Calculated properties

When Na2AgPdBr6 (space group P1) is calculated with r²SCAN+rVV10, the nearest neighbours (Pd–Br) is 2.56 Å, the nearest neighbours (Ag–Br) is 2.70 Å and the nearest neighbours (Na–Br) is 2.89 Å.